Calculations on Fe2TeO6(100) in P42/mnm, tetragonal with r²SCAN yield a surface energy of 1.1 J/m².